Calculated properties

Compound, Space group, System, Theory, Remark, Result
Hf2Pt2S3Se5, -, "neutral selenium-site vacancy (VSe) (site 3 of 3) in a sheet, simulation box of 36 atoms", LDA, doubtful, CBM depth below vacuum 5.57 eV
cubic rhenium trioxide, -, -, HSE06, -, DOS within ~0.4 eV of E_F 0.203 states/eV per atom
Mg2Ir3Sb, -, "(10-10)-oriented slab, ~8 Å thick, indexed on the ordered crystal's axes, outermost Mg replaced by Zn", PBEsol, -, average nearest-neighbor distance 2.566 Å; vertical height h between the lowest and highest atoms 6.162 Å; d_NN between a substituted site and the rest of the film 2.571 Å
monoclinic La3IrPt, C2/m, "copper-for-platinum substitution (CuPt), substitution level 1/6", r2SCAN, -, a-axis lattice constant 15.03 Å; cell length b 4.345 Å; c-axis lattice parameter 9.897 Å; average bond length at the dopant site (7 nearest neighbors) 3.010 Å; change in average atomic volume -0.208 %
Co2PtNi3, R-3m, -, HSE06, "doubtful: the cells may be in different spin or electronic states, so their differences needn't come from the stated change", magnetic moment per atom 1.18 Bohr magnetons per atom
trigonal SrHfV2O8, P-3m1, "neutral vanadium self-interstitial, simulation box of 36 atoms", r2SCAN, doubtful, max. atomic spin moment m_s 1.673 μB
Sc2FeAl4Ge2, I4/mmm, "(001) surface, 9.4 Å film", LDA, doubtful, DOS within ~0.2 eV of E_F 0.339 states/eV per atom
trigonal La5YO9, P31m, "scandium-for-lanthanum substitution (ScLa) (7-fold site), substitution level 1/10", r2SCAN, -, a-axis lattice constant 6.692 Å; c-axis lattice parameter 6.048 Å; average bond length at the dopant site (7 nearest neighbors) 2.437 Å; change in average atomic volume -2.152 %
cubic Ca2HgSn, Fm-3m, "(110) slab, 10.7 Å slab", r2SCAN, -, surface energy γ 0.66 J m-2
monoclinic Y2GaTe, C2/c, "silicon-for-gallium substitution (SiGa), substitution level 1/10", HSE06, -, DOS within ~0.4 eV of E_F 0.448 states/eV per atom
monoclinic ZrTiNbN3, C2/c, -, vdW-DF2, -, DOS within ~0.4 eV of E_F 0.440 states/eV per atom
tetragonal Sc2Rh5CuB2, P4/mbm, "neutral scandium on the rhodium site (ScRh) (4-fold site), simulation box of 40 atoms", HISS, -, DOS within ~0.4 eV of E_F 0.303 states/eV per atom
ZrVO4, C2/m, "neutral O vacancy (site 1 of 4), 36-atom cell, from the pure elements", PBEsol, -, formation enthalpy 5.65 eV
Cd5OS4, I-4m2, "(100) surface, 4.1 Å film", PBEsol, "doubtful: the cells may differ in a second way, such as a distortion that only some of them made, so their differences needn't come from the stated change", calculated energy gap 1.51 eV
hexagonal CaPtGa, P-6m2, "(11-20) slab, 8.6 Å slab", HISS, -, WF 3.71 eV
orthorhombic Ta2SnSe4, Imm2, -, r2SCAN, -, atomic volume 23.9 Å3/atom
In4N3As, Pmm2, "Si substituting for In (next to 2 N), 1 in 16", PBEsol, -, DOS within ~0.4 eV of E_F 0.088 states/eV per atom
LiSeAsS, Pm, "neutral Li-on-S antisite, 48-atom cell", r2SCAN, -, calculated occupied-unoccupied gap 0.000 eV
BiF3, Cmcm, "(110) surface, 13.7 Å film", optPBE-vdW, doubtful: it includes the strain energy of another functional's geometry, surface energy γ 0.54 J m-2
monoclinic Hf2CoAu, P2_1/m, "(100) slab, 10.0 Å slab", HISS, -, WF 4.37 eV
tetragonal Pd5CdP, P4/mmm, "neutral nitrogen interstitial defect (N_i), simulation box of 28 atoms", rev-vdW-DF2, -, DOS within ~0.4 eV of E_F 0.341 states/eV per atom
triclinic ZnGa2S2TeSe, P1, -, PBEsol, -, atomic volume 23.7 Å3/atom
Ti2GaGe3, -, "(010)-oriented slab, slab thickness of about 11 Å, surface indexed in the ordered cell", HSE06, -, calculated energy gap 0.00 eV
Sc10Ge3Te3, P-62m, "Bi substituting for Sc (next to 3 Ge, 10 Sc and 2 Te), 1 in 20", r²SCAN+rVV10+SOC, -, ΔE_sub 2.03 eV
orthorhombic Li5NBr2, Immm, "neutral bromine self-interstitial (Br_i), simulation box of 40 atoms", PBEsol, -, total magnetization of the cell 1 μB; max. atomic spin moment m_s 0.424 μB
cubic Fe5Al3, Im-3m, "neutral iron on the aluminum site (FeAl), 32-atom simulation cell, Al-rich chemical potentials", r2SCAN, -, formation enthalpy 0.15 eV
BaRuIrAs2, -, "(100)-oriented slab, roughly 8 Å in thickness, outermost Ru sites occupied by Rh", MGGAC, -, DOS within ~0.2 eV of E_F 0.490 states/eV per atom
orthorhombic Ga6P2As3Sb, Pmm2, -, HSE06, -, calculated energy gap 1.06 eV
Ga4Al4As5Sb3, P3m1, "Zn substituting for Ga (site 2 of 4), 1 in 12", MN15, doubtful, total magnetization of the cell 0.000 μB; max. atomic spin moment m_s 0.000 μB
V2CAs2, R-3m, "sheet, 1 layer", vdW-DF-cx, doubtful: it includes the strain energy of another functional's geometry, formation energy from the elements -0.38 eV per atom
VMoAs4, Cm, -, r²SCAN+rVV10+SOC, -, DOS within ~0.4 eV of E_F 0.429 states/eV per atom
tetragonal AgSn4Se5, I4/m, "(110) slab, 19.6 Å slab", r²SCAN+SOC, -, calculated energy gap 0.00 eV